Computed values

Formula & Symmetry & Case & Method & Result \\
\hline
rock-salt TiC & Fm-3m & +1% uniaxial strain along [110], other dimensions held & DFT (r2SCAN) & density of states within about 0.2 eV of the Fermi level 0.128 states/eV per atom; energy relative to the unstrained cell 1.478 meV/atom; uniaxial stress, positive in tension 4.931 GPa \\
Ni3B2 & Immm & +1% uniaxial strain along [001] & DFT-PBEsol & density of states within about 0.2 eV of the Fermi level 0.397 states/eV per atom; energy relative to the unstrained cell 0.446 meV/atom; uniaxial stress, positive in tension 1.993 GPa \\
HfTa$_4$Mo & Amm2, no. 38 & - & TM & density of states within about 0.2 eV of the Fermi level 1.314 states/eV per atom \\
Ba$_2$NbO$_4$ & I4/mmm, no. 139 & - & DFT (LDA) & density of states within about 0.2 eV of the Fermi level 0.358 states/eV per atom \\